| crystal | symmetry | case | method | remark | result |
|---|---|---|---|---|---|
| palmierite-type Ba$_{3}$Nb$_{2}$O$_{8}$ | - | Au atom occupying a Nb lattice site, on 1 of 4 sublattice sites | DFT-r2SCAN | - | net spin magnetisation per cell 2 μB; largest local spin magnetic moment μ$_{spin}$ 0.550 μB |
| trigonal Zr$_{3}$CoPtNiAl$_{3}$ | P3 | neutral Al on the Zr site, pure-element reservoirs, 27-atom supercell | r2SCAN+rVV10 | - | defect formation enthalpy ΔH$_{f}$ 1.1 eV |
| orthorhombic TlGaO$_{2}$ | Ima2 | - | DFT-PBEsol | - | min. optical phonon freq. at Γ (imag. as negative) 58.13 cm⁻¹ |
| monoclinic ordered Sc$_{0.25}$In$_{0.5}$Ga$_{0.25}$N | C2/m | - | HSEsol | - | computed energy band gap 1.9 eV |
| monoclinic Ga$_{2}$AlTe$_{3}$ | C2/m | - | r2SCANh | - | computed energy band gap 2.0 eV |
| monoclinic SrCuNiF$_{6}$ | C2 | neutral F self-interstitial, 27 atoms per supercell | DFT-PBEsol | - | net spin magnetisation per cell 10 μB; largest local spin magnetic moment μ$_{spin}$ 1.818 μB |
| hexagonal Y$_{4}$InSnC$_{2}$ | P-6m2 | - | DFT-PBEsol | - | C33 146.9 GPa; C44 37.18 GPa; polycrystalline Poisson's ratio ν (Hill average) 0.267; isotropic aggregate V$_{P}$ 4.814 km/s; polycrystalline shear wave velocity 2.713 km/s; Θ$_{D}$ (elastic) 320.5 K |
| monoclinic Rb$_{2}$Li$_{2}$PbO$_{4}$ | C2/m | - | DFT-HSE06 | - | computed min. direct gap 3.127 eV |
| monoclinic Hf$_{3}$Fe$_{8}$Ga | Cm | neutral Ga on the Fe site (site 4 of 4), pure-element reservoirs, 36-atom supercell | DFT-PBEsol | - | defect formation enthalpy ΔH$_{f}$ -0.1 eV |
| TiTaC | R3m | Sc substituting for Ta (site 1 of 2), 1 in 8 | HSE12 | - | mean density of states in a window of roughly ±0.4 eV centred on E$_{F}$ 0.362 states/eV per atom |
| hexagonal Sc$_{5}$Ir$_{3}$ | P6$_{3}$/mcm | neutral H in an interstitial position, 32 atoms per supercell | r2SCAN+D3(BJ) | - | mean density of states in a window of roughly ±0.4 eV centred on E$_{F}$ 0.713 states/eV per atom |
| cubic WCr$_{4}$Ga | F-43m | Sb atom occupying a Cr lattice site, on 1 of 16 sublattice sites | revTPSS | doubtful: it includes the strain energy of another functional's geometry | substitution energy 1.8 eV |
| hexagonal CoNi | P-6m2 | (11-20) slab, 4.9 Å thin film | DFT (LDA) | doubtful: it includes the strain energy of another functional's geometry | surface energy per unit area 3.1 J/m^2 |
| rhombohedral Li$_{2}$MnTeO$_{6}$ | R3 | Nb atom occupying a Te lattice site, on 1 of 4 sublattice sites | DFT-r2SCAN | - | unit cell dimension a 4.991 Å; lattice parameter c 13.13 Å; average bond length at the dopant site (6 nearest neighbors) 1.977 Å; change in average atomic volume 0.767 % |
| tetragonal BaSr$_{2}$Zn | P4mm | (110) slab, 8.5 Å thin film | DFT-r2SCAN | doubtful | mean density of states in a window of roughly ±0.2 eV centred on E$_{F}$ 1.324 states/eV per atom |
| monoclinic PtAg$_{2}$ | P2/m | (100) slab, 13.9 Å thin film | DFT-HSE06 | - | computed energy band gap 0.0 eV |